[PBEsol] Mo3CrN4 [P-6m2], Mn substituting for Cr, 1 in 4: unit-cell edge length a = 2.796 Å, unit-cell edge length c = 11.06 Å, ⟨d⟩ from the doped site to its 6 NNs = 2.058 Å, atomic volume change ΔΩ/Ω0 = 0.331 %
[r2SCAN] C4GeSi4Sn [#8]: unit-cell edge length a = 11.19 Å, unit-cell edge length b = 3.266 Å, unit-cell edge length c = 8.274 Å
[PBEsol] L12 PbPt3 [#221]: unit-cell edge length a = 4.068 Å; vs measured: a = 4.04 Å (L1_2 (AuCu3 type))
[PBEsol] GeSi5 [C2/m], As substituting for Ge, 1 in 6: unit-cell edge length a = 6.701 Å, unit-cell edge length b = 11.58 Å, unit-cell edge length c = 6.340 Å, ⟨d⟩ from the doped site to its 4 NNs = 2.448 Å, atomic volume change ΔΩ/Ω0 = -0.121 %
[PBE] MnTe2 [Pa-3] (remark: doubtful): unit-cell edge length a = 6.650 Å, mean nearest-neighbour distance = 2.738 Å, shortest interatomic distance = 2.738 Å; vs measured: a = 6.943 Å
[r2SCAN] zinc-blende InSb [F-43m]: unit-cell edge length a = 6.558 Å, D_calc = 5.571 g/cm3, mean nearest-neighbour distance = 2.840 Å, mean separation ⟨d⟩ between indium and its 4 closest neighbors = 2.840 Å; vs measured: a = 6.48 Å (300 K), density 5.775 g/cm³ (cubic, 300 K)
[r2SCAN] Ga2S2Te [#109], Sn_Ga center, 1 of 12 replaced: unit-cell edge length a = 7.165 Å, unit-cell edge length c = 10.35 Å, ⟨d⟩ from the doped site to its 4 NNs = 2.682 Å, atomic volume change ΔΩ/Ω0 = 2.109 %
[PBEsol] ZrVN2 [P-3m1], Ti substituting for Zr, under -4.5% of biaxial strain in the (0001) plane (on the ordered crystal's own axes), 1 in 9: unit-cell edge length a = 2.804 Å, unit-cell edge length c = 5.629 Å, ⟨d⟩ from the doped site to its 6 NNs = 2.221 Å, atomic volume change ΔΩ/Ω0 = -0.713 %
[r2SCAN] Ge2SiSn [#122]: unit-cell edge length a = 5.836 Å, unit-cell edge length c = 11.57 Å, D_calc = 4.921 g/cm3, mean nearest-neighbour distance = 2.468 Å, mean separation ⟨d⟩ between tin and its 4 closest neighbors = 2.639 Å
[r2SCAN] Mg2S3Te3Zn4 [#8]: unit-cell edge length a = 7.177 Å, unit-cell edge length b = 12.43 Å, unit-cell edge length c = 6.781 Å
[PBE] Hf2O8TiZr [#25]: unit-cell edge length a = 3.965 Å, unit-cell edge length b = 3.966 Å, unit-cell edge length c = 10.41 Å
[PBEsol] Bi3Sb [#160], Ge_Sb center, doped with 25% germanium and biaxially strained by +1.5% in the (0001) plane: unit-cell edge length a = 4.546 Å, unit-cell edge length c = 22.36 Å, ⟨d⟩ from the doped site to its 6 NNs = 3.108 Å, atomic volume change ΔΩ/Ω0 = -1.110 %
[PBEsol] beta-Ge3N4 [P63/m], C substituting for N (site 1 of 2), 6.25% C: unit-cell edge length a = 8.130 Å, unit-cell edge length c = 3.113 Å, ⟨d⟩ from the doped site to its 3 NNs = 1.900 Å, atomic volume change ΔΩ/Ω0 = 1.062 %
[PBE] cubic perovskite CdCsF3, In_Cd center, 1 of 8 replaced: unit-cell edge length a = 4.564 Å, ⟨d⟩ from the doped site to its 6 NNs = 2.195 Å, atomic volume change ΔΩ/Ω0 = 1.097 %
[rev-vdW-DF2] GeS2Sb2Te2 [#160], Si_Sb center (next to 3 S and 3 Te), 1 of 8 replaced: unit-cell edge length a = 4.054 Å, unit-cell edge length c = 38.55 Å, ⟨d⟩ from the doped site to its 6 NNs = 2.701 Å, atomic volume change ΔΩ/Ω0 = -1.682 %
[PBEsol] GePt2Si [#11]: unit-cell edge length a = 5.656 Å, unit-cell edge length b = 3.643 Å, unit-cell edge length c = 6.041 Å, D_calc = 13.10 g/cm3, mean nearest-neighbour distance = 2.441 Å, ∠(a, c) of the conventional cell = 90.28 degrees